HSE06 hybrid DFT run on Cu2SnTe3 (Imm2), -1.6% biaxial strain in the (001) plane (remark: doubtful) finished: calculated direct gap E_g,dir = 0.325 eV
r2SCAN meta-GGA run on Zr₂HfSiO₈ (P4̄2m, no. 111) finished: calculated direct gap E_g,dir = 4.334 eV